compound, symmetry, case, method, remark, result
aluminum arsenide, F-43m, "in biaxial tension in (100), equal strains in the plane, free along its normal", GGA-PBEsol, -, average in-plane true stress at 12% biaxial strain 8.90 GPa; average in-plane true stress at 14% biaxial strain 9.78 GPa; average in-plane true stress at 16% biaxial strain 10.2 GPa; average in-plane true stress at 18% biaxial strain 10.4 GPa; average in-plane true stress at 19% biaxial strain 10.2 GPa; average in-plane true stress at 20% biaxial strain -2.81 GPa
germanium monotelluride, R3m, "polar rhombohedral structure, in biaxial tension in (11-20), equal strains in the plane, free along its normal", r²SCAN, -, average in-plane true stress at 0.8% biaxial strain 0.55 GPa; average in-plane true stress at 2% biaxial strain 1.24 GPa; average in-plane true stress at 4% biaxial strain 2.13 GPa; average in-plane true stress at 6% biaxial strain 2.79 GPa
ZnO, P63mc, "wurtzite structure, in biaxial tension in (10-10), equal strains in the plane, free along its normal", GGA-PBEsol, -, average in-plane true stress at 12% biaxial strain 20.3 GPa
RuSi, Pm-3m, "in biaxial tension in (100), equal strains in the plane, free along its normal", r²SCAN, past the first instability in r2SCAN, average in-plane true stress at 8% biaxial strain 34.6 GPa; average in-plane true stress at 10% biaxial strain 39.1 GPa; average in-plane true stress at 12% biaxial strain 42.1 GPa; average in-plane true stress at 14% biaxial strain 43.1 GPa; average in-plane true stress at 16% biaxial strain 41.5 GPa